monoclinic HfO2 (P21/c), Zr on Hf's site next to a vacancy of Hf
functional: HSE
remark: the host may rearrange around Zr_Hf–v_Hf(0)
total magnetic moment in charge state 0: 0 μ_B

Nd₃CuGeS₇ (P6₃, No. 173), (101̄0) slab, terminated by S over S and Nd
functional: r²SCAN
out-of-plane displacement of outer sulfur atoms (positive away from the slab centre): -0.03 Å

C₁₄H₁₆CuN₆S₂ (Cmc2₁, No. 36), (110) slab, terminated by H over H (out of H₂S), C, 2 H, N, HS (out of H₂S) and 2 C
functional: r2SCAN+rVV10
magnetic moment within the atomic spheres of the uppermost Cu atoms: 0.66 μ_B

SnSe0.375Te0.625 (Pnma), random alloy
functional: r2SCAN+rVV10
atomic volume: 30.5 Å³ per atom

MnSc₂SnO₆ (R3, No. 146), (011̄2) slab, terminated by O over O and 2 Sc, from the bulk band edges
functional: HSE
ionization energy: 5.30 eV

4H-SiC (P63mc), Mg on Si's site next to P on Si's site
functional: HSE
remark: shallow levels aren't counted
maximum stable charge: 1 e
minimum stable charge: -1 e

Na6Be8O11 (P-1)
functional: r²SCAN
energy above hull (E_hull): 4 meV atom⁻¹
cohesive energy Ec: 5.16 eV atom⁻¹
ρ: 2.50 g/cm^3

1T-SnSe₂, F-on-Se substitution (F_Se)
functional: HSE
(+1/0) CTL above the VBM: 1.28 eV
(+1/0) CTL below the CBM: 0.02 eV

langasite-type La₃Ga₅SnO₁₄, Si-on-Ga substitution (Si_Ga), site 2d at 1/3 2/3 0.47, in the growth that favours it most
functional: r2SCAN with HSE06 band edges
remark: By its imaginary polar vibration the perfect crystal would distort at 0 K, and these numbers are for the undistorted form
formation energy at the VBM for charge state +1: -3.58 eV
formation energy at the VBM for charge state 0: 1.59 eV
formation energy at the VBM for charge state -1: 7.54 eV

chalcopyrite CuAlS2 (I-42d), (110) surface, ending in CuAlS2 over CuAlS2, from the bulk band edges
functional: HSE
ionization energy: 6.35 eV

Mg₃Cu₂Zn₂P₄ (P3̄m1, No. 164), (0001) slab, terminated by Zn over P
functional: r²SCAN
azimuthally averaged tensile surface stress: 0.1 N/m

Ba₂YGaTe₅ (Cmc2₁, No. 36), (010) slab, terminated by YTe over Te
functional: r2SCAN+rVV10
out-of-plane displacement of outer tellurium atoms (positive away from the slab centre): 0.08 Å
out-of-plane displacement of outer yttrium atoms (positive away from the slab centre): -0.41 Å